Computed values

Formula, Space group, Case, Theory, Result
trigonal Al3Cu2Ti3, P3m1, -, EAM (force field), min. optical phonon freq. at Γ (imag. as negative) 49.79 cm^-1
monoclinic Al2Ge2O7, C2/m, -, GGA-PBEsol, "min. optical phonon freq. at Γ (imag. as negative) -96.00 cm^-1; relative permittivity εr (electronic contribution, averaged over directions) 3.441; direction-averaged n(0) 1.855"
NaSr2AsO, P4/mmm, -, SevenNet-l3i5+D3(BJ) (machine-learned potential), min. optical phonon freq. at Γ (imag. as negative) 57.31 cm^-1
monoclinic Ba2Ge3Rh2Si3, C2, "under uniaxial strain of -2.25% in the [001] direction, other dimensions fixed", r²SCAN, min. optical phonon freq. at Γ (imag. as negative) 81.03 cm^-1
rhombohedral CdIn2O6Sn, R3, uniaxial strain ∥ [1-100]: +3%, r²SCAN+D3(BJ), "min. optical phonon freq. at Γ (imag. as negative) 105.0 cm^-1; relative permittivity εr (electronic contribution, averaged over directions) 4.475; direction-averaged n(0) 2.115"
cubic Nb3W, Pm-3n, +3.38% [001]/[110] shear strain, PET-OMat-S (machine-learned potential), min. optical phonon freq. at Γ (imag. as negative) 103.0 cm^-1
orthorhombic Hf3Ir2Mo, Cmmm, -, GGA-PBEsol, min. optical phonon freq. at Γ (imag. as negative) 92.49 cm^-1
trigonal IInO6Ra, P312, -, DFT-LDA, "min. optical phonon freq. at Γ (imag. as negative) 83.87 cm^-1; relative permittivity εr (electronic contribution, averaged over directions) 3.489; direction-averaged n(0) 1.868"
BaAg2O2, I41/amd, -, PET-OMat-S (machine-learned potential), min. optical phonon freq. at Γ (imag. as negative) 37.78 cm^-1
rhombohedral CuPtSrZn, R3m, uniaxial strain ∥ [1-100]: +2.4%, GGA-PBEsol, min. optical phonon freq. at Γ (imag. as negative) 66.09 cm^-1
monoclinic CuF3, C2/m, -2.4% (001) biaxial strain, PET-OMat-S+D3(BJ) (machine-learned potential), min. optical phonon freq. at Γ (imag. as negative) 153.1 cm^-1
rhombohedral F6NiPt, R-3, -0.75% (10-10) biaxial strain, r²SCAN, min. optical phonon freq. at Γ (imag. as negative) 162.8 cm^-1